Computed values

With TASK on r2SCAN geometries, we obtain for monoclinic β-Ga2O3 (C2/m) with 1.67% of the O atoms replaced by H (9.5×10²⁰ cm⁻³) (periodic array of neutral dopants, site beside 3 Ga (1 of them tetrahedral), at the undoped r2SCAN lattice, site symmetry m, no spin-orbit coupling) (remark: the same calculation in HSE06 missed its lab check; another form is close in energy, and other methods may prefer it) an electron Drude effective mass of 0.560 m0 and an unscreened plasma energy ħω_p of 1.53 eV.

With TASK on r2SCAN geometries, we obtain for Ge-doped GaAs (F-43m, 3.4×10²⁰ cm⁻³, 1.56% of Ga sites substituted) (periodic array of neutral dopants, at the undoped r2SCAN lattice, no spin-orbit coupling) (remark: the same calculation in HSE06 missed its lab check; the sampled k-points may miss some valleys) an electron Drude effective mass of 0.196 m0 and an unscreened plasma energy ħω_p of 1.55 eV.

With LAK on r2SCAN geometries, we obtain for GaAs (F-43m) at 6.25% Se occupancy of the As site (1.4×10²¹ Se atoms per cm³) (periodic array of neutral dopants, at the undoped r2SCAN lattice, no spin-orbit coupling) (remark: the same calculation in HSE06 missed its lab check; the sampled k-points may miss some valleys) an electron Drude effective mass of 0.255 m0 and an unscreened plasma energy ħω_p of 2.72 eV.

Calculations on 3C-SiC (F-43m) with Sb on 3.7% of the C sites (1.8×10²¹ cm⁻³) (periodic array of neutral dopants, at the undoped r2SCAN lattice, no spin-orbit coupling) with DFT-r2SCAN (remark: the same calculation in HSE06 missed its lab check) yield an electron Drude effective mass of 0.383 m0 and an unscreened plasma energy ħω_p of 2.54 eV.

Calculations on SiGe (F-43m) with P on 3.7% of the Si sites (8.7×10²⁰ cm⁻³) (ordered alloy, periodic array of neutral dopants, at the undoped r2SCAN lattice, no spin-orbit coupling) with LAK on r2SCAN geometries (remark: the same calculation in HSE06 missed its lab check) yield an electron Drude effective mass of 0.403 m0 and an unscreened plasma energy ħω_p of 1.72 eV.

With DFT-r2SCAN, we obtain for InGaZnO4:Nb (R3m, 25% substitution on the Zn site, [Nb] = 3.1×10²¹ cm⁻³) (crystal with Ga and Zn in separate layers, periodic array of neutral dopants, at the undoped r2SCAN lattice, no spin-orbit coupling) (remark: the same calculation in HSE06 missed its lab check) an electron Drude effective mass of 0.663 m0 and an unscreened plasma energy ħω_p of 2.52 eV.

With TASK on r2SCAN geometries, we obtain for diamond-structure Ge (Fd-3m) in which P replaces 0.781% of the atoms (N_P = 3.4×10²⁰ cm⁻³) (periodic array of neutral dopants, at the undoped r2SCAN lattice, no spin-orbit coupling, conduction band edge taken at L) (remark: the same calculation in HSE06 missed its lab check; the sampled k-points may miss some valleys) an electron Drude effective mass of 0.156 m0 and an unscreened plasma energy ħω_p of 1.74 eV.

Calculations on In2O3:Nb (Ia-3, [Nb] = 9.5×10²⁰ cm⁻³, 3.12% of In sites) (periodic array of neutral dopants, site beside 6 O, at the undoped r2SCAN lattice, site symmetry 2, no spin-orbit coupling) with DFT-r2SCAN (remark: the same calculation in HSE06 missed its lab check; another form is close in energy, and other methods may prefer it; the mass is rough, as the band is strongly mixed) yield an electron Drude effective mass of 0.621 m0 and an unscreened plasma energy ħω_p of 2.06 eV.